According to LDA, a sheet of MoReS3Te (Pm) (1 layer) (remark: doubtful: it includes the strain energy of another functional's geometry) has a formation energy per atom of -0.5 eV per atom.

According to PBEsol, Cu4ZnAl (C2/m) has a B$_{0}$ of 146 GPa.